| crystal | case | functional | remark | result |
|---|---|---|---|---|
| amorphous InZnO_x (In/Zn = 1/5) | Zn atom (bonded to 4 O; 3.43 Å from the defect) at an O vacancy holding one H (charge +1; as H on metal; the missing O was bonded to 1 In and 3 Zn; nearest metals Zn at 2.0 Å, Zn at 2.2 Å, In at 2.6 Å, Zn at 2.7 Å and Zn at 3.2 Å) | HSE06 on r2SCAN geometries | such values missed their lab check; a learned potential made the glass | ⁶⁷Zn quadrupolar coupling constant C_Q -10.9 MHz |
| amorphous In-Ga-Zn oxide (In:Ga:Zn = 2:1:2) | Zn atom (neighbours O at 1.91, 1.97, 2.00 and 2.07 Å; nearest metal Zn at 2.92 Å; 2.37 Å from the defect) at interstitial H (charge +1; as a hydroxyl; nearest metals Zn at 2.4 Å, Zn at 2.4 Å, In at 2.5 Å, In at 2.6 Å and Ga at 2.7 Å) | HSE06 on r2SCAN geometries | such values missed their lab check; a learned potential made the glass | ⁶⁷Zn quadrupolar coupling constant C_Q 24.2 MHz; electric field gradient asymmetry parameter 0.43 |
| amorphous oxide with a metal composition of In:Ga:Zn = 2:1:3 | Zn atom (bonded to 4 O at 1.89 to 2.00 Å), defect-free, quenched sample 5 | LAK on r2SCAN geometries | such values missed their lab check; a learned potential made the glass | ⁶⁷Zn quadrupolar coupling constant C_Q -19.3 MHz |
| amorphous InZnO_x (In/Zn = 1/1) | Zn atom (bonded to 4 O; to 5 O without the defect; 3.10 Å from the defect) at interstitial H (charge -1; as a hydroxyl; nearest metals Zn at 2.3 Å, In at 2.5 Å, Zn at 2.5 Å, Zn at 2.7 Å and In at 3.0 Å) | LAK on r2SCAN geometries | such values missed their lab check; a learned potential made the glass; it may ionize in a larger cell; metals trap two of the electrons, and in HSE06 such forms are almost never as stable as charge +1; includes a lasting rearrangement of the glass | ⁶⁷Zn quadrupolar coupling constant C_Q 29.0 MHz |
| amorphous InZnO_x (In/Zn = 1/2) | Zn atom (bonded to 3 O; to 4 O without the defect; 1.59 Å from the defect) at an O vacancy with one H 2.9 Å away (charge -1; as H on metal; the missing O was bonded to 4 Zn; the metals nearest to the vacant site are Zn at 1.5 Å, Zn at 1.6 Å, Zn at 1.8 Å, Zn at 2.3 Å and Zn at 3.2 Å) | LAK on r2SCAN geometries | such values missed their lab check; a learned potential made the glass; it may ionize in a larger cell; metals trap two of the electrons, and in HSE06 such forms are almost never as stable as charge +1 | ⁶⁷Zn quadrupolar coupling constant C_Q -17.8 MHz |
| amorphous GaZnO_x (Ga/Zn = 2/1) | Zn atom (bonded to 4 O; 3.37 Å from the defect) at an O vacancy (charge +2; the missing O was bonded to 3 Ga; nearest metals Ga at 2.5 Å, Ga at 3.3 Å, Zn at 3.3 Å, Zn at 3.4 Å and Ga at 3.5 Å) | LAK on r2SCAN geometries | such values missed their lab check; a learned potential made the glass; includes a lasting rearrangement of the glass; the sign means little, as η is near 1 | ⁶⁷Zn quadrupolar coupling constant C_Q -15.3 MHz |
| amorphous GaZnO_x (Ga/Zn = 1/1) | Zn atom (bonded to 4 O; 3.11 Å from the defect) at an O vacancy (charge +2; the missing O was bonded to 2 Ga and 1 Zn; nearest metals Zn at 1.5 Å, Ga at 2.1 Å, Ga at 2.9 Å, Zn at 3.1 Å and Ga at 3.3 Å) | LAK on r2SCAN geometries | such values missed their lab check; a learned potential made the glass; includes a lasting rearrangement of the glass | ⁶⁷Zn quadrupolar coupling constant C_Q 19.4 MHz |
| amorphous In-Ga-Zn oxide (In:Ga:Zn = 1:1:4) | Zn atom (bonded to 4 O at 1.90 to 2.05 Å), defect-free, quenched sample 6 | LAK on r2SCAN geometries | such values missed their lab check; a learned potential made the glass | ⁶⁷Zn quadrupolar coupling constant C_Q -24.2 MHz |
| amorphous oxide with a metal composition of In:Ga:Zn = 1:3:6 | Zn atom (bonded to 4 O; 2.82 Å from the defect) at an O vacancy (charge +2; the missing O was bonded to 4 Zn; nearest metals Zn at 2.4 Å, Zn at 2.8 Å, Zn at 3.0 Å, Zn at 3.1 Å and Ga at 3.6 Å) | LAK on r2SCAN geometries | such values missed their lab check; a learned potential made the glass; includes a lasting rearrangement of the glass | ⁶⁷Zn quadrupolar coupling constant C_Q 28.4 MHz |
| amorphous oxide with a metal composition of In:Ga:Zn = 1:4:1 | Zn atom (bonded to 5 O; 3.02 Å from the defect) at an O vacancy holding one H (charge +1; as H on metal; the missing O was bonded to 2 Ga; nearest metals Ga at 1.8 Å, Ga at 2.4 Å, Zn at 2.7 Å, Ga at 2.9 Å and Zn at 3.0 Å) | r²SCAN | such values missed their lab check; a learned potential made the glass; the sign means little, as η is near 1 | ⁶⁷Zn quadrupolar coupling constant C_Q -12.2 MHz; electric field gradient asymmetry parameter 0.98 |
| amorphous oxide with a metal composition of In:Ga:Zn = 1:1:2 | Zn atom (neighbours O at 1.88, 2.06 and 2.07 Å; H at 1.61 Å; nearest metal Zn at 2.76 Å; 1.61 Å from the defect) at an O vacancy holding two H (charge 0; as two H on metals; the missing O was bonded to 1 In, 1 Ga and 2 Zn; nearest metals In at 2.1 Å, Zn at 2.1 Å, Zn at 2.1 Å, Ga at 2.5 Å and Zn at 3.4 Å) | r²SCAN | such values missed their lab check; a learned potential made the glass | ⁶⁷Zn quadrupolar coupling constant C_Q 24.3 MHz; electric field gradient asymmetry parameter 0.87 |
| amorphous oxide with a metal composition of In:Ga:Zn = 3:1:1 | Zn atom (bonded to 5 O; 3.90 Å from the defect) at an O vacancy with one H 3.6 Å away (charge -1; as H on metal; the missing O was bonded to 2 In and 1 Zn; the metals nearest to the vacant site are In at 1.6 Å, In at 2.1 Å, In at 2.2 Å, Zn at 2.6 Å and Zn at 3.1 Å) | HSE06 on r2SCAN geometries | such values missed their lab check; a learned potential made the glass; it may ionize in a larger cell; metals trap two of the electrons, and in HSE06 such forms are almost never as stable as charge +1 | ⁶⁷Zn quadrupolar coupling constant C_Q 24.5 MHz |
| amorphous InZnO_x (In/Zn = 2/1) | Zn atom (bonded to 4 O; 2.03 Å from the defect) at an O vacancy (charge +2; the missing O was bonded to 3 In and 1 Zn; nearest metals Zn at 2.0 Å, In at 2.4 Å, In at 2.5 Å, In at 2.6 Å and In at 3.3 Å) | r²SCAN | such values missed their lab check; a learned potential made the glass | ⁶⁷Zn quadrupolar coupling constant C_Q -20.7 MHz; electric field gradient asymmetry parameter 0.57 |
| amorphous GaZnO_x (Ga/Zn = 1/5) | Zn atom (bonded to 4 O at 1.85 to 2.37 Å), defect-free, quenched sample 6 | r2SCAN with semicore states | such values missed their lab check; a learned potential made the glass | ⁶⁷Zn quadrupolar coupling constant C_Q -41.9 MHz |
| amorphous oxide with a metal composition of In:Ga:Zn = 1:3:2 | Zn atom (bonded to 4 O; 2.87 Å from the defect) at interstitial H (charge +1; as a hydroxyl; nearest metals Ga at 2.4 Å, In at 2.6 Å, Ga at 2.7 Å, Zn at 2.9 Å and Ga at 3.2 Å) | LAK on r2SCAN geometries | such values missed their lab check; a learned potential made the glass | ⁶⁷Zn quadrupolar coupling constant C_Q 14.0 MHz |
| reduced-density amorphous InGaZnO4 (ρ = 4.75 g cm⁻³) | Zn atom (bonded to 4 O; 3.16 Å from the defect) at an O vacancy with one H 4.1 Å away (charge +1; as H on metal; the missing O was bonded to 2 Ga and 1 Zn; the metals nearest to the vacant site are Zn at 2.0 Å, Ga at 2.5 Å, Ga at 3.3 Å, In at 3.6 Å and In at 3.7 Å) | HSE06 on r2SCAN geometries | such values missed their lab check; a learned potential made the glass; includes a lasting rearrangement of the glass; the sign means little, as η is near 1 | ⁶⁷Zn quadrupolar coupling constant C_Q -16.0 MHz |
| amorphous In-Zn oxide (In:Zn = 1:3) | Zn atom (bonded to 3 O; to 4 O without the defect; 2.35 Å from the defect) at an O vacancy (charge +2; the missing O was bonded to 1 In and 3 Zn; nearest metals Zn at 2.3 Å, Zn at 2.3 Å, Zn at 2.5 Å, In at 2.5 Å and Zn at 3.1 Å) | LAK on r2SCAN geometries | such values missed their lab check; a learned potential made the glass; includes a lasting rearrangement of the glass | ⁶⁷Zn quadrupolar coupling constant C_Q 50.9 MHz |
| amorphous InZnO_x (In/Zn = 5/1) | Zn atom (bonded to 4 O; 3.44 Å from the defect) at interstitial H (charge +1; as a hydroxyl; nearest metals Zn at 2.5 Å, In at 2.6 Å, In at 2.6 Å, In at 3.0 Å and Zn at 3.2 Å) | HSE06 on r2SCAN geometries | such values missed their lab check; a learned potential made the glass | ⁶⁷Zn quadrupolar coupling constant C_Q 23.2 MHz |
| amorphous GaZnO_x (Ga/Zn = 1/2) | Zn atom (bonded to 4 O at 1.90 to 2.06 Å), defect-free, quenched sample 5 | LAK on r2SCAN geometries | such values missed their lab check; a learned potential made the glass | ⁶⁷Zn quadrupolar coupling constant C_Q 17.7 MHz |
| amorphous In-Ga-Zn oxide (In:Ga:Zn = 3:1:2) | Zn atom (bonded to 5 O; 3.69 Å from the defect) at an O vacancy holding two H (charge +2; as one H on metal and a hydroxyl; the missing O was bonded to 4 In; nearest metals In at 2.1 Å, In at 2.3 Å, In at 2.3 Å, In at 2.6 Å and Ga at 3.5 Å) | HSE06 on r2SCAN geometries | such values missed their lab check; a learned potential made the glass | ⁶⁷Zn quadrupolar coupling constant C_Q 18.1 MHz |
| amorphous In-Ga-Zn oxide (In:Ga:Zn = 2:3:1) | Zn atom (bonded to 4 O; 2.49 Å from the defect) at an O vacancy (charge +2; the missing O was bonded to 2 Ga and 1 Zn; nearest metals Ga at 1.7 Å, Ga at 2.3 Å, Zn at 2.5 Å, Ga at 3.4 Å and Zn at 3.7 Å) | r²SCAN | such values missed their lab check; a learned potential made the glass; includes a lasting rearrangement of the glass | ⁶⁷Zn quadrupolar coupling constant C_Q -21.7 MHz; electric field gradient asymmetry parameter 0.66 |
| amorphous oxide with a metal composition of In:Ga:Zn = 5:1:3 | Zn atom (bonded to 4 O; 3.46 Å from the defect) at interstitial H (charge -1; as a hydroxyl; nearest metals Zn at 2.6 Å, Zn at 2.6 Å, In at 2.6 Å, In at 2.6 Å and Ga at 2.7 Å) | LAK on r2SCAN geometries | such values missed their lab check; a learned potential made the glass; metals trap two of the electrons, and in HSE06 such forms are almost never as stable as charge +1; includes a lasting rearrangement of the glass | ⁶⁷Zn quadrupolar coupling constant C_Q -12.5 MHz |